First-principles data

When C18Br6 (space group Fdd2) is calculated with rVV10, the calculated direct band gap is 1.519 eV.

We ran HSE06 on MgVPO6 (space group Cm, monoclinic) and found that its calculated direct band gap is 3.983 eV and its harmonic mean of the directional hole effective masses is 5.404 m_0.

When Ag3P11 (space group Cm, monoclinic) (biaxial ε_∥ = +2%, (100) plane) is calculated with r²SCANh, the calculated direct band gap is 1.892 eV and the median optical transition energy E_med is 4.820 eV.

We ran r²SCAN0 on C13H16Ru (space group P-1) (at 4 GPa) and found that its calculated direct band gap is 5.175 eV.

We ran HSE06 on CdPb3Se4 (space group I-42m) and found that its calculated direct band gap is 1.423 eV and its harmonic mean of the directional hole effective masses is 0.609 m_0.

When WOBr2I2 (space group P1, triclinic) is calculated with HSE06, the calculated direct band gap is 0.866 eV.

When GeSi5N8 (space group F-43m) is calculated with r²SCAN+SOC, the calculated direct band gap is 4.106 eV.

When Li2SrPH (space group Cmcm, orthorhombic) is calculated with GW (G0W0@HSE06), the calculated direct band gap is 3.053 eV.